Calculated properties

## chalcopyrite cadmium silicon diarsenide (I-42d, #122)
r²SCAN results
C11: 105 GPa
C12: 49.7 GPa
C13: 55.1 GPa
C33: 88.7 GPa
C44: 47.6 GPa
C66: 43.5 GPa